{"formula": "In2NAs", "sg": "P3m1, #156", "xc": "LDA", "atomic volume [A^3/atom]": 21.1}